{"compound": "Fe1 P4 Ru1", "space_group": "P2/m", "system": "+1% biaxial strain parallel to (001)", "method": "r2SCAN", "ΔE vs. the undeformed cell [meV per atom]": 3.784, "mean in-plane stress σ_∥ (positive = tensile) [GPa]": 4.558}
{"compound": "Ge2Bi2S5", "space_group": "P-3m1", "system": "+2.4% biaxial strain in the (0001) plane", "method": "LDA", "ΔE vs. the undeformed cell [meV per atom]": 8.414, "mean in-plane stress σ_∥ (positive = tensile) [GPa]": 2.582, "optical transition energy (median) [eV]": 2.573}
{"compound": "Nb1 Ru3 V1 W1", "space_group": "P4mm", "system": "-1.6% biaxial strain parallel to (001)", "method": "PET-MAD-S 1.6 (machine-learned potential)", "ΔE vs. the undeformed cell [meV per atom]": 8.841, "mean in-plane stress σ_∥ (positive = tensile) [GPa]": -5.981}
{"compound": "Ir2 O8 Ti1 W1", "space_group": "Cmm2", "system": "-0.5% biaxial strain parallel to (100)", "method": "PET-OMat-S (machine-learned potential)", "ΔE vs. the undeformed cell [meV per atom]": 0.976, "mean in-plane stress σ_∥ (positive = tensile) [GPa]": -2.735}
{"compound": "Mo3 Ta1 W1", "space_group": "Cm", "system": "-2.4% biaxial strain parallel to (001)", "method": "MACE-MPA-0 (machine-learned potential)", "ΔE vs. the undeformed cell [meV per atom]": 25.75, "mean in-plane stress σ_∥ (positive = tensile) [GPa]": -11.01}
{"compound": "FePt5", "space_group": "C2/m", "system": "+2% biaxial strain in the (100) plane, other dimensions held", "method": "PBEsol", "remark": "doubtful", "ΔE vs. the undeformed cell [meV per atom]": 19.68}
{"compound": "NbS₃-I", "system": "-0.8% biaxial strain parallel to (001)", "method": "r²SCAN+D3(BJ)", "ΔE vs. the undeformed cell [meV per atom]": 1.503, "mean in-plane stress σ_∥ (positive = tensile) [GPa]": -1.436}
{"compound": "Hg3 S6 Se2 Zn5", "space_group": "P3m1", "system": "+1.6% (0001) biaxial strain, out-of-plane dimension fixed", "method": "Stillinger-Weber (force field)", "ΔE vs. the undeformed cell [meV per atom]": 6.144, "mean in-plane stress σ_∥ (positive = tensile) [GPa]": 2.698}
{"compound": "As1 Cu3 S4", "space_group": "P-43m", "system": "+2% [001] uniaxial strain", "method": "MACE-MPA-0 (machine-learned potential)", "ΔE vs. the undeformed cell [meV per atom]": 0.841, "longitudinal stress in uniaxial tension (+) or compression (−) [GPa]": 0.737}
{"compound": "Al4 Cu2 Rh1", "space_group": "Cmmm", "system": "-2% biaxial strain parallel to (001)", "method": "PET-OMat-S (machine-learned potential)", "ΔE vs. the undeformed cell [meV per atom]": 10.40, "mean in-plane stress σ_∥ (positive = tensile) [GPa]": -5.952}
{"compound": "CaPt2Au4", "space_group": "I4/mmm", "system": "+2.4% uniaxial strain along [110]", "method": "PET-OMat-S (machine-learned potential)", "ΔE vs. the undeformed cell [meV per atom]": 5.029, "longitudinal stress in uniaxial tension (+) or compression (−) [GPa]": 3.442}
{"compound": "Bi4 In1 Se7", "space_group": "P-3m1", "system": "-1% biaxial strain parallel to (0001)", "method": "GFN1-xTB (tight binding)", "ΔE vs. the undeformed cell [meV per atom]": 1.113, "mean in-plane stress σ_∥ (positive = tensile) [GPa]": -0.640}
{"compound": "C₄H₁₀Cl₂N₁₀Zn", "space_group": "C2/c", "system": "+2.4% biaxial strain parallel to (001)", "method": "rVV10", "ΔE vs. the undeformed cell [meV per atom]": 0.970, "mean in-plane stress σ_∥ (positive = tensile) [GPa]": 0.561}
{"compound": "inverse Heusler Mn₂CoGe", "system": "-1.5% biaxial strain parallel to (001)", "method": "SevenNet-0 (machine-learned potential)", "ΔE vs. the undeformed cell [meV per atom]": 0.585, "mean in-plane stress σ_∥ (positive = tensile) [GPa]": -0.513}
{"compound": "β-Si₃N₄", "space_group": "P6₃/m", "system": "-0.8% [0001] uniaxial strain", "method": "PET-OMat-S (machine-learned potential)", "ΔE vs. the undeformed cell [meV per atom]": 0.987, "longitudinal stress in uniaxial tension (+) or compression (−) [GPa]": -3.788}
{"compound": "AlNi", "space_group": "C2/m", "system": "-3% biaxial strain in the (001) plane", "method": "MACE-MPA-0 (machine-learned potential)", "ΔE vs. the undeformed cell [meV per atom]": 20.35, "mean in-plane stress σ_∥ (positive = tensile) [GPa]": -8.360}
{"compound": "La2 Li1 Nb1 O6", "space_group": "P2₁/c", "system": "-1.2% biaxial strain parallel to (001)", "method": "SevenNet-0 (machine-learned potential)", "ΔE vs. the undeformed cell [meV per atom]": 1.803, "mean in-plane stress σ_∥ (positive = tensile) [GPa]": -1.825}
{"compound": "Al1 Co2 Ga1 Hf2 Ir2", "space_group": "P-4m2", "system": "-2.4% biaxial strain parallel to (001)", "method": "MACE-MPA-0 (machine-learned potential)", "ΔE vs. the undeformed cell [meV per atom]": 4.147, "mean in-plane stress σ_∥ (positive = tensile) [GPa]": -1.607}
{"compound": "Y7Ni2TeSe", "space_group": "Imm2", "system": "+0.5% uniaxial strain along [001]", "method": "MACE-MPA-0 (machine-learned potential)", "ΔE vs. the undeformed cell [meV per atom]": 0.124, "longitudinal stress in uniaxial tension (+) or compression (−) [GPa]": 0.306}
{"compound": "Se2 Te1 Zn3", "space_group": "I-4m2", "system": "+2% [100] uniaxial strain", "method": "Stillinger-Weber (force field)", "ΔE vs. the undeformed cell [meV per atom]": 2.921, "longitudinal stress in uniaxial tension (+) or compression (−) [GPa]": 1.842}
{"compound": "wadsleyite (Mg2SiO4)", "space_group": "Imma", "system": "+3.6% biaxial strain in the (001) plane", "method": "rigid-ion Morse (force field)", "ΔE vs. the undeformed cell [meV per atom]": 21.90, "mean in-plane stress σ_∥ (positive = tensile) [GPa]": 9.157}
{"compound": "Mg2 O6 Pb1 Zr1", "space_group": "R3", "system": "+2% biaxial strain parallel to (0001)", "method": "MACE-MPA-0+D3(BJ) (machine-learned potential)", "ΔE vs. the undeformed cell [meV per atom]": 8.535, "mean in-plane stress σ_∥ (positive = tensile) [GPa]": 5.595}
{"compound": "Hf2PtS2Se4", "space_group": "Cm", "system": "+2% uniaxial strain along [001]", "method": "MACE-MPA-0+D3(BJ) (machine-learned potential)", "ΔE vs. the undeformed cell [meV per atom]": 0.987, "longitudinal stress in uniaxial tension (+) or compression (−) [GPa]": 0.711}
{"compound": "Ga3 In3 P1 Sb5", "space_group": "Pm", "system": "uniaxially strained by +2.4% along [001], zero transverse strain", "method": "PET-MAD-S 1.6 (machine-learned potential)", "ΔE vs. the undeformed cell [meV per atom]": 4.984, "longitudinal stress in uniaxial tension (+) or compression (−) [GPa]": 2.161}
{"compound": "scheelite SrWO₄", "space_group": "I4₁/a", "system": "sheared by +3% between the [001] and [100] axes", "method": "vdW-DF", "ΔE vs. the undeformed cell [meV per atom]": 1.411, "stress in shear [GPa]": 0.960}
{"compound": "SnTe2", "space_group": "Pa-3", "system": "+3% biaxial strain in the (111) plane, other dimensions held", "method": "PBEsol", "ΔE vs. the undeformed cell [meV per atom]": 12.07, "mean in-plane stress σ_∥ (positive = tensile) [GPa]": 1.824}
{"compound": "palmierite-type Sr₃V₂O₈", "system": "-0.75% [1-100] uniaxial strain", "method": "r2SCAN", "ΔE vs. the undeformed cell [meV per atom]": 0.308, "longitudinal stress in uniaxial tension (+) or compression (−) [GPa]": -0.731}
{"compound": "Pd1 Pt1 Ta6", "space_group": "Pm-3", "system": "-0.8% [111] uniaxial strain", "method": "EAM (force field)", "ΔE vs. the undeformed cell [meV per atom]": 0.324, "longitudinal stress in uniaxial tension (+) or compression (−) [GPa]": -0.702}
{"compound": "Ag2 O3", "space_group": "Fdd2", "system": "sheared by +1.12% between the [010] and [001] axes", "method": "PBEsol", "ΔE vs. the undeformed cell [meV per atom]": 0.242, "stress in shear [GPa]": 0.560}
{"compound": "Gd1 K1 Te2", "space_group": "R-3m", "system": "+0.5% [1-100] uniaxial strain", "method": "SevenNet-0 (machine-learned potential)", "ΔE vs. the undeformed cell [meV per atom]": 0.087, "longitudinal stress in uniaxial tension (+) or compression (−) [GPa]": 0.154}
{"compound": "CrO", "space_group": "P42/mmc", "system": "-0.8% biaxial strain in the (001) plane", "method": "MACE-MPA-0 (machine-learned potential)", "remark": "doubtful: it relaxed to a cell whose proportions differ from the given one's by over 8%", "ΔE vs. the undeformed cell [meV per atom]": 1.109, "mean in-plane stress σ_∥ (positive = tensile) [GPa]": -1.720}
{"compound": "N5 Ru1 Zr5", "space_group": "C2/m", "system": "uniaxially strained by +3% along [100], zero transverse strain", "method": "r2SCAN", "remark": "doubtful", "ΔE vs. the undeformed cell [meV per atom]": 10.75}